Calculated properties

With r²SCAN on a learned potential's geometries, we obtain for an additional Br atom in a-Ru$_{50}$Ta$_{50}$ (avg. across cells) (remark: the chain of hops may not join up in DFT; a learned potential made the glass) a mean hop length along the easiest endless path of 1.6 Å.